the aqueous reaction H2SO4 + Ga(OH)2(OGa(OH)2(H2O))(H2O) → S(O)2(OH)(OGa(OH)2(H2O)) + Ga(OH)3(H2O), undissociated molecules at 1 mol/L in pure water, no explicit solvent
functional: PBE0-D3(BJ)/SMD//B3LYP-D4
remark: checked against only a few measurements
reaction free energy at 25 °C: -14.7 kJ mol⁻¹

amorphous In-Ga-Zn oxide (In:Ga:Zn = 2:1:3), In atom (neighbours O at 2.15, 2.20, 2.20 and 2.30 Å; nearest metal Zn at 2.64 Å; 3.83 Å from the defect) with the most spin in its sphere at an O vacancy (charge +1; the missing O was bonded to 3 In and 1 Zn; nearest metals In at 2.3 Å, In at 2.4 Å, Zn at 2.5 Å, In at 2.8 Å and Ga at 3.0 Å)
functional: DFT-r2SCAN
remark: not checked against measurements; a learned potential made the glass; this method's Ga and In couplings were 30 to 70% too small in two measured radicals; the isotropic part lacks core polarization; this form is never the stable one in HSE06
A_iso(¹¹⁵In): 4747 MHz
¹¹⁵In hyperfine coupling tensor principal component (smallest in magnitude): 4644 MHz
¹¹⁵In hyperfine interaction along the principal axis of second-strongest coupling: 4646 MHz
¹¹⁵In hyperfine coupling tensor principal component (largest in magnitude): 4952 MHz

α-gallium oxide (space group R-3c, No. 167), Cu_Ga center
functional: DFT-HSE06
remark: this method missed its lab check on levels
ZPL energy for electron capture by the 0 charge state: 2.48 eV
E_rel (e⁻ capture at q = 0): 1.02 eV
mean phonon energy Eph for capture of an electron by the 0 charge state: 69 meV
Huang–Rhys factor S (lower bound, electron capture, q = 0): 14.8
classical electron capture barrier ΔEb (initial charge 0): 0.52 eV
luminescence peak if a centre of charge 0 captures an electron radiatively: 1.46 eV

SiH3CH3 on the Si/Ti-terminated (0001) surface of Ti5Si3
functional: optB88-vdW//rev-vdW-DF2
remark: the same calculation in rev-vdW-DF2 missed its lab check; the program warned about an electronic state
adsorption energy E_ads (negative = bound): -2.37 eV
formation energy (gas-phase references: CH4, SiH4, H2): -2.13 eV

slab model of the orthorhombic Pca21 HfO2 (110) surface (free-standing, 8 cation layers), c-axis polarization, substitution of 2 F for one O on both sides of the slab (1 per side, cell area 36 Å²)
functional: HSE06 on r2SCAN+rVV10 geometries
remark: not checked against measurements; the k-mesh can miss a band edge
VBM depth below the mean vacuum level of the two faces: 8.95 eV
electron affinity averaged over both surfaces: 3.03 eV
computed E_gap (counting any surface states): 5.92 eV

NiCp2 adsorbed on amorphous Al2O3 with 7.2 OH per nm², molecularly adsorbed at 0.90 per nm²
functional: ωB97M-V//r2SCAN+rVV10
remark: not checked against measurements; one small patch, and a learned potential made the glass; the surface is metastable, as it has a lower form
adsorption energy (negative if bound): -0.92 eV

amorphous SiO2 surface with an OH density of 4.1 nm⁻², H2O adsorbed on a full inhibitor layer of acetic acid (bound by AcOH + OH* → C2H3O2* + H2O; 3.4 per nm²), lateral cell area: 1.45 nm²
functional: r2SCAN+rVV10
remark: one patch of a glass that a learned potential made; the slab has a lower form
shortest distance from the molecule's O to the surface's H: 1.66 Å
shortest distance from the molecule's H to the surface's O: 2.01 Å
sum of the Bader net atomic charges over the adsorbed molecule: 0.02 e

cubic silicon (space group Fd-3m, No. 227), Si-site Sn at a perfect (undissociated) screw dislocation, Burgers vector 1/2⟨110⟩, line along ⟨110⟩, core structure: glide set, reconstructed with a double period, one defect per 15.4 Å of line
functional: DFT-r2SCAN
remark: this method missed its lab check
dislocation binding energy for a Fermi level 0.21 eV above the valence band maximum, positive if attractive: 0.31 eV
dislocation binding energy for a Fermi level 0.57 eV above the valence band maximum, positive if attractive: 0.31 eV